Computed values

| compound | symmetry | theory | incompressibility [GPa] |
|---|---|---|---|
| Ba2PtCu | P21/m | PET-OMAD-S (machine-learned potential) | 33 |